First-principles data

* ordered Mg0.5Zn0.5O(11-20) surface in R3m, rhombohedral, 8.2 Å thick film: HSE06 hybrid DFT VBM depth below vacuum 6.68 eV
* WZ AlAs(10-10) surface, 3.5 Å thick film: PBE+D3(BJ)+SOC VBM depth below vacuum 5.66 eV [measured: AlAs (F-43m): ionisation energy 6 eV]
* BNi, (001) thin film, approximately 9 Å thick: DFT-LDA average DOS within approximately ±0.2 eV of the Fermi level 0.283 states/eV per atom
* CHf3N2 in P-3m1, trigonal, O substitutional on C (O_{C}), on 1 of 4 sublattice sites: DFT (PBE) average DOS within approximately ±0.4 eV of the Fermi level 0.278 states/eV per atom